tetragonal KLaHf₂O₆ (I4̄2m, no. 121)
functional: r²SCAN+D3(BJ)
E_f: -3.57 eV/atom

Zr4TiC5 (C2/m)
functional: PET-MAD-S 1.6 (machine-learned potential)
V/N: 12.6 Å^3/atom

orthorhombic Ta₂SiGe (Pmm2, no. 25), neutral vacant germanium site (Va_Ge), 32-atom cell
functional: r2SCAN
average nearest-neighbor outward relaxation at the defect site: -0.053 Å
largest atomic shift in the host crystal: 0.161 Å

monoclinic MoReS₄ (Cm, no. 8)
functional: PBE
remark: doubtful: it includes the strain energy of another functional's geometry
E_f: -0.58 eV/atom

tetragonal Ba₂ZrHfO₆ (P4/mmm, no. 123)
functional: PBEsol
calculated largest energy gap near the Fermi level: 3.227 eV
calculated energy separation between the highest filled and lowest empty states: 3.227 eV

Al (Fm-3m), (111) surface, 14.0 Å film
functional: LDA
surface formation energy: 0.97 J m-2
measured: Al (Fm-3m): mean surface energy 1.1 J/m² (300 K, approximate)

TiGe2O6 (C2)
functional: PBE
mean electronic dielectric constant ε_∞: 3.201
polarization-averaged long-wavelength refractive index: 1.789

orthorhombic Cd₄SSeTe₂ (Pmm2, no. 25)
functional: MACE-MPA-0 (machine-learned potential)
V/N: 32.2 Å^3/atom

monoclinic Cd₂MgZn₃O₆ (Cm, no. 8)
functional: RPBE
harmonic mean of the directional hole effective masses: 0.505 m_e
ΔE_mix vs. Cm CdZn₂O₃ and Cm CdMg₂O₃: -2.023 meV per atom

MoSTe (R3m)
functional: LDA
calculated min. direct gap: 1.550 eV

rock-salt GaN, (001) surface, 8.5 Å film
functional: revPBE+D3(BJ)
surface formation energy: 1.60 J m-2

tetragonal LiOH (P4/nmm, no. 129), sheet, 1 layer
functional: HSE06+D4
valence band maximum below the vacuum level: 6.29 eV

rhombohedral LuOF (R3̄m, no. 166), (0001) surface, 6.2 Å film
functional: PBEsol
valence band maximum below the vacuum level: 6.50 eV

orthorhombic PtNiGeSi (Pmc2₁, no. 26)
functional: MACE-MPA-0 (machine-learned potential)
lowest zone-centre optic mode frequency (negative when imaginary): 76.11 1/cm

SnSi3 (R3m), (11-20) surface, 10.2 Å film, hydrogen-capped
functional: HSEsol
calculated bandgap: 1.54 eV

rhombohedral Ge₂Si₃ (R3m, no. 160), neutral vacant silicon site (Va_Si) (site 5 of 6), 40-atom cell, Si-rich
functional: PBEsol
remark: doubtful: it includes the strain energy of another functional's geometry
formation energy: 2.47 eV

monoclinic Ni₃Al₂Sb₂ (Cm, no. 8), (010) surface, 7.9 Å film
functional: PBE
workfunction: 4.56 eV

hexagonal PtTe (P6₃/mmc, no. 194), (101̄0) surface, 11.0 Å film
functional: r2SCAN
workfunction: 4.72 eV

tetragonal SnO, sheet, 1 layer
functional: LDA
EA: 2.53 eV
measured: SnO (P4/nmm): electron affinity 3.8 eV (printed film about 4 nm thick, UPS)

clinopyroxene MgGeO₃ (C2/c, no. 15)
functional: PBEsol
minimum nearest-neighbour distance: 1.731 Å

MnBi2S2Te2 (R3m)
functional: LDA
E_f: -0.26 eV/atom

trigonal HfTa₂O₆ (P3̄m1, no. 164), (101̄0) surface, 6.3 Å film
functional: PBE
surface formation energy: 0.55 J m-2

TaMoSe2Te2 (P-6m2), Bi substituting for Te, 1 in 8
functional: PET-OMAD-S (machine-learned potential)
remark: doubtful: it includes the strain energy of another functional's geometry
ΔE_sub: 1.02 eV

rhombohedral Hf₂Ti₂NbN₅ (R3m, no. 160), hafnium-site zirconium (Zr_Hf) (site 1 of 2), 16.7% Zr
functional: r2SCAN
lattice parameter a: 3.119 Å
unit-cell parameter c: 37.92 Å
doped-site bond distance d_avg, averaged over the 6 nearest neighbours: 2.253 Å
lattice volume change on a per-atom basis: 0.173 %

orthorhombic Sc₂TaNbO₈ (Immm, no. 71), (001) surface, 6.8 Å film
functional: PBE
valence band maximum below the vacuum level: 7.01 eV

orthorhombic LaY₂TaO₇ (Cmcm, no. 63)
functional: PBEsol
V/N: 13.4 Å^3/atom

C15 HfV2 (Fd-3m), W substituting for V, 1 in 16
functional: AM05
remark: doubtful
average DOS within approximately ±0.4 eV of the Fermi level: 1.763 states/eV per atom

cubic YAg₄In (F4̄3m, no. 216)
functional: PBEsol
remark: doubtful: it includes the strain energy of another functional's geometry
E_f: -0.26 eV/atom

ε-TaN (P6̄2m, no. 189), (101̄0) surface, 12.1 Å film
functional: PBE
workfunction: 4.38 eV
measured: TaN (phase not stated): work function 4.3 eV (film, approximate, gate metal)

monoclinic Ta₃GeSi₅ (C2, no. 5), (001) surface, 19.8 Å film
functional: PBEsol
mean nearest-neighbor separation: 2.571 Å
film thickness measured between the outermost atomic centers: 17.88 Å
minimum nearest-neighbour distance: 2.530 Å

α-Ta, (001) surface, 10.0 Å film
functional: EAM (force field)
surface formation energy: 2.03 J m-2
measured: Ta (bcc, Im-3m): mean surface energy 2.8 J/m²

ilmenite NiTiO₃, (0001) surface, 4.5 Å film
functional: PBE
remark: not the ground state; doubtful: so small a gap may close between the k-points
calculated bandgap: 0.05 eV